First-principles data

With r2SCAN meta-GGA, we obtain for a Be interstitial defect in trigonal ZrAl4C4 (space group P-3m1) a Be–host binding energy for a single guest atom of 0.99 eV, a ΔV_rel(Be_i) of 2.6 Å³ and a Be-induced change in net cell magnetic moment (one atom added) of 0.00 μB. With r2SCAN meta-GGA, we obtain for a Be interstitial defect in monoclinic ZrO2 a Be–host binding energy for a single guest atom of -2.32 eV, a ΔV_rel(Be_i) of 3.3 Å³ and a Be-induced change in net cell magnetic moment (one atom added) of 0.00 μB. With r2SCAN meta-GGA, we obtain for interstitial Be in fluorite-type CoSi2 (space group Fm-3m) a Be–host binding energy for a single guest atom of -0.72 eV, a ΔV_rel(Be_i) of 3.6 Å³ and a Be-induced change in net cell magnetic moment (one atom added) of 0.00 μB.